Calculated properties

At the r2SCAN+rVV10 level, Ba6As3O2 in I4/mmm shows an optical dielectric constant (real part, 633 nm) of 6.2 and an ε2 at 633 nm of 1.1.